Calculations on trigonal indium aluminum phosphide (InAlP2) in P3m1, No. 156 (-1.5% (0001) biaxial strain) with SCAN yield a m_h* (harmonic average over directions) of 0.330 m0, a strain-induced change in total energy of 5.634 meV atom⁻¹ and a ⟨σ_∥⟩ (tension positive) of -2.737 GPa. Calculations on trigonal scandium gallium nitride (ScGaN2) in P3m1, No. 156 (fixed ScInN2 cell) with DFT (PBE) (remark: doubtful) yield a m_h* (harmonic average over directions) of 0.513 m0. With DFT-LDA, we obtain for rock-salt BaTe in Fm-3m (-0.75% uniaxial strain along [110]) a m_h* (harmonic average over directions) of 0.333 m0, a strain-induced change in total energy of 0.264 meV atom⁻¹ and a uniaxial stress (+ tensile, − compressive) of -0.279 GPa. With mBJ, we obtain for zincblende SiGe (P = 2 GPa) a m_h* (harmonic average over directions) of 0.195 m0. With SCAN, we obtain for cubic LiF (lithium fluoride) in Fm-3m, No. 225 (remark: doubtful) a m_h* (harmonic average over directions) of 2.347 m0. With DFT-LDA, we obtain for CuAu-ordered GaAlN2 (+1.6% (001) biaxial strain) a m_h* (harmonic average over directions) of 0.555 m0, a strain-induced change in total energy of 4.326 meV atom⁻¹ and a ⟨σ_∥⟩ (tension positive) of 4.158 GPa. Calculations on w-BN in P63mc (at 7.5 GPa) with r2SCAN meta-GGA yield a m_h* (harmonic average over directions) of 0.666 m0. With PBE+D3(BJ), we obtain for cubic BeTe (beryllium telluride) in F-43m, No. 216 (+1% [111] uniaxial strain) a m_h* (harmonic average over directions) of 0.270 m0.